{"formula": "gaseous HfCpCl2F", "xc": "ωB97X-D3(BJ)", "molecular dipole moment [D]": 4.11}
{"formula": "two-atom system of uncharged Na and Pb in free space", "case": "lowest electronic state found, positive if the Pb end is positive", "xc": "scalar-relativistic r²SCAN", "permanent dipole moment (PDM) at R = 0.25 Å [D]": -5.80, "permanent dipole moment (PDM) at R = 0.3 Å [D]": -4.08, "permanent dipole moment (PDM) at R = 0.35 Å [D]": -2.54, "permanent dipole moment (PDM) at R = 0.4 Å [D]": 0.46, "permanent dipole moment (PDM) at R = 0.45 Å [D]": -1.01, "permanent dipole moment (PDM) at R = 0.5 Å [D]": 0.25}
{"formula": "two-atom system of uncharged Ge and Os in free space", "case": "lowest electronic state found, positive if the Os end is positive", "xc": "scalar-relativistic r²SCAN", "permanent dipole moment (PDM) at R = 0.35 Å [D]": 0.53, "permanent dipole moment (PDM) at R = 0.4 Å [D]": 1.53, "permanent dipole moment (PDM) at R = 0.45 Å [D]": -1.09, "permanent dipole moment (PDM) at R = 0.5 Å [D]": -2.00, "permanent dipole moment (PDM) at R = 0.6 Å [D]": -1.61, "permanent dipole moment (PDM) at R = 0.7 Å [D]": -1.34}
{"formula": "an isolated pair of neutral Cu and Cd atoms", "case": "lowest electronic state found, positive if the Cd end is positive", "xc": "scalar-relativistic r²SCAN", "permanent dipole moment (PDM) at R = 0.3 Å [D]": 0.75, "permanent dipole moment (PDM) at R = 0.35 Å [D]": 0.22, "permanent dipole moment (PDM) at R = 0.4 Å [D]": 1.30, "permanent dipole moment (PDM) at R = 0.45 Å [D]": 2.78, "permanent dipole moment (PDM) at R = 0.5 Å [D]": -0.82, "permanent dipole moment (PDM) at R = 0.6 Å [D]": -0.77}
{"formula": "gaseous MoOS2", "case": "name: oxodisulfidomolybdenum", "xc": "ωB97M-V without VV10//ωB97X-D3(BJ)", "molecular dipole moment [D]": 3.67}
{"formula": "gaseous GaC3Cl2H9OSi, the monomer of Ga2(OSiMe3)2Cl4", "case": "from the crystal with space group P21/c, 2 formula units per primitive cell, hypothetical packing copied from the Al analogue", "xc": "rev-vdW-DF2", "molecular dipole moment [D]": 1.90, "smallest harmonic vibrational wavenumber ν̃_min [cm⁻¹]": 21}
{"formula": "an isolated pair of neutral Be and Bi atoms", "case": "lowest electronic state found, positive if the Bi end is positive", "xc": "scalar-relativistic r²SCAN", "permanent dipole moment (PDM) at R = 0.15 Å [D]": 2.62, "permanent dipole moment (PDM) at R = 0.2 Å [D]": 2.91, "permanent dipole moment (PDM) at R = 0.25 Å [D]": 3.23, "permanent dipole moment (PDM) at R = 0.3 Å [D]": 3.16, "permanent dipole moment (PDM) at R = 0.35 Å [D]": 1.47, "permanent dipole moment (PDM) at R = 0.4 Å [D]": -0.26}
{"formula": "gaseous Ru(EtCp)Et(CO)2", "case": "name: dicarbonyl(ethyl)(ethylcyclopentadienyl)ruthenium", "xc": "ωB97M-V without VV10//ωB97X-D3(BJ)", "molecular dipole moment [D]": 3.28}
{"formula": "gaseous MoF4(OH)", "xc": "PBE0-D3(BJ)", "dipole moment μ [D]": 1.41, "HOMO level [eV]": -7.79, "theoretical E_gap (HOMO-LUMO) [eV]": 3.43, "zero point energy [kJ/mol]": 61.5, "standard molar entropy S°_m(298 K) [J/(mol K)]": 366, "harmonic frequency of the strongest IR band [cm⁻¹]": 724}
{"formula": "gaseous Ni(C12H28NP2Te)2 (C12H28NP2Te has SMILES CC(C)P(N=P([Te-])(C(C)C)C(C)C)C(C)C)", "case": "from the crystal with space group P-1, 1 formula unit per primitive cell", "xc": "rev-vdW-DF2", "molecular dipole moment [D]": 0.00, "smallest harmonic vibrational wavenumber ν̃_min [cm⁻¹]": 13, "average nickel–tellurium bond length [Å]": 2.481, "average nickel–phosphorus bond length [Å]": 2.247}
{"formula": "gaseous Nb(N(CH3)2)5", "xc": "ωB97X-D3(BJ)", "molecular dipole moment [D]": 0.55}
{"formula": "two-atom system of uncharged Fe and Hg in free space", "case": "lowest electronic state found, positive if the Hg end is positive", "xc": "scalar-relativistic r²SCAN", "permanent dipole moment (PDM) at R = 0.8 Å [D]": -0.09, "permanent dipole moment (PDM) at R = 0.9 Å [D]": 0.30, "permanent dipole moment (PDM) at R = 1 Å [D]": 0.20, "permanent dipole moment (PDM) at R = 1.1 Å [D]": 1.33, "permanent dipole moment (PDM) at R = 1.2 Å [D]": 0.58, "permanent dipole moment (PDM) at R = 1.3 Å [D]": -0.05}
{"formula": "gaseous RuOBr", "case": "name: bromooxoruthenium", "xc": "ωB97M-V without VV10//ωB97X-D3(BJ)", "remark": "a ground state's spin is unsure", "molecular dipole moment [D]": 2.82}
{"formula": "an isolated pair of neutral Ar and Sb atoms", "case": "lowest electronic state found, positive if the Sb end is positive", "xc": "scalar-relativistic r²SCAN", "permanent dipole moment (PDM) at R = 0.25 Å [D]": 3.02, "permanent dipole moment (PDM) at R = 0.3 Å [D]": 4.11, "permanent dipole moment (PDM) at R = 0.35 Å [D]": 3.72, "permanent dipole moment (PDM) at R = 0.4 Å [D]": 4.22, "permanent dipole moment (PDM) at R = 0.45 Å [D]": -3.19, "permanent dipole moment (PDM) at R = 0.5 Å [D]": -3.58}
{"formula": "gaseous P(OH)2", "xc": "PBE0-D3(BJ)", "dipole moment μ [D]": 2.03, "HOMO level [eV]": -5.22, "theoretical E_gap (HOMO-LUMO) [eV]": 3.67, "zero point energy [kJ/mol]": 72.5, "standard molar entropy S°_m(298 K) [J/(mol K)]": 293, "harmonic frequency of the strongest IR band [cm⁻¹]": 851}
{"formula": "gaseous CoH(SiH3)Cp(CO)", "xc": "ωB97X-D3(BJ)", "molecular dipole moment [D]": 2.87}
{"formula": "gaseous GeCl2(thf)", "case": "name: dichloro(tetrahydrofuran)germanium", "xc": "ωB97M-V without VV10//ωB97X-D3(BJ)", "molecular dipole moment [D]": 5.56}
{"formula": "gaseous Zr(SiCl3)Cl3", "case": "name: trichloro(trichlorosilyl)zirconium", "xc": "ωB97M-V without VV10//ωB97X-D3(BJ)", "molecular dipole moment [D]": 2.13}
{"formula": "gaseous Zr(OEt)4", "xc": "PBE0-D3(BJ)", "dipole moment μ [D]": 0.06, "HOMO level [eV]": -7.40, "theoretical E_gap (HOMO-LUMO) [eV]": 7.14, "zero point energy [kJ/mol]": 734.0, "standard molar entropy S°_m(298 K) [J/(mol K)]": 624, "harmonic frequency of the strongest IR band [cm⁻¹]": 1201}
{"formula": "gaseous TaCl4(NMe2)", "case": "name: tetrachloro(dimethylamido)tantalum", "xc": "ωB97M-V without VV10//ωB97X-D3(BJ)", "molecular dipole moment [D]": 4.49}
{"formula": "gaseous W(C4H7)(C5H5)(CO)2 (C4H7 has SMILES C=C([CH2-])C)", "case": "from the crystal with space group P21/c, 4 formula units per primitive cell, hypothetical packing copied from the Cr analogue", "xc": "rev-vdW-DF2", "molecular dipole moment [D]": 5.33, "average tungsten–carbon bond length [Å]": 2.263}
{"formula": "gaseous Al(iPr-amd)3", "case": "from the crystal with space group R3, 1 formula unit per primitive cell, hypothetical packing copied from the In analogue, an ordered model of a disordered crystal", "xc": "rev-vdW-DF2", "molecular dipole moment [D]": 0.19, "smallest harmonic vibrational wavenumber ν̃_min [cm⁻¹]": 24, "average aluminum–nitrogen bond length [Å]": 2.029}
{"formula": "gaseous ReO3(OMe)", "xc": "PBE0-D3(BJ)", "dipole moment μ [D]": 4.14, "HOMO level [eV]": -9.52, "theoretical E_gap (HOMO-LUMO) [eV]": 6.84, "zero point energy [kJ/mol]": 136.7, "standard molar entropy S°_m(298 K) [J/(mol K)]": 365, "harmonic frequency of the strongest IR band [cm⁻¹]": 1023}
{"formula": "gaseous GaBrI", "case": "name: bromoiodogallium", "xc": "ωB97M-V without VV10//ωB97X-D3(BJ)", "molecular dipole moment [D]": 1.47}
{"formula": "gaseous GaCl(NEtMe)", "case": "name: chloro(ethylmethylamido)gallium", "xc": "ωB97M-V without VV10//ωB97X-D3(BJ)", "molecular dipole moment [D]": 3.06}
{"formula": "gaseous AlC12H27O3, the monomer of Al2(OtBu)6", "case": "from the crystal with space group P-1, 1 formula unit per primitive cell, hypothetical packing copied from the In analogue, an ordered model of a disordered crystal", "xc": "rev-vdW-DF2", "molecular dipole moment [D]": 0.01, "smallest harmonic vibrational wavenumber ν̃_min [cm⁻¹]": 19}
{"formula": "two-atom system of uncharged Rb and Ru in free space", "case": "lowest electronic state found, positive if the Ru end is positive", "xc": "scalar-relativistic r²SCAN", "permanent dipole moment (PDM) at R = 1.3 Å [D]": 0.47, "permanent dipole moment (PDM) at R = 1.4 Å [D]": 0.15, "permanent dipole moment (PDM) at R = 1.5 Å [D]": 0.05, "permanent dipole moment (PDM) at R = 1.6 Å [D]": -0.54, "permanent dipole moment (PDM) at R = 1.8 Å [D]": -1.84, "permanent dipole moment (PDM) at R = 2 Å [D]": -3.18}
{"formula": "gaseous Rh(hfac)(C2H4)", "case": "name: (ethylene)(hexafluoroacetylacetonato)rhodium", "xc": "ωB97M-V without VV10//ωB97X-D3(BJ)", "molecular dipole moment [D]": 2.27}
{"formula": "gaseous Ru(allyl)I(CO)2", "case": "name: (allyl)dicarbonyliodoruthenium", "xc": "ωB97M-V without VV10//ωB97X-D3(BJ)", "molecular dipole moment [D]": 5.00}
{"formula": "gaseous SnH2(AsH3)", "case": "name: (arsine)dihydridotin", "xc": "ωB97M-V without VV10//ωB97X-D3(BJ)", "molecular dipole moment [D]": 3.12}
{"formula": "gaseous Cr(PF3)", "case": "name: (trifluorophosphine)chromium", "xc": "ωB97M-V without VV10//ωB97X-D3(BJ)", "molecular dipole moment [D]": 1.17}
{"formula": "gaseous SbClBr2", "case": "name: dibromochloroantimony", "xc": "ωB97M-V without VV10//ωB97X-D3(BJ)", "molecular dipole moment [D]": 2.26}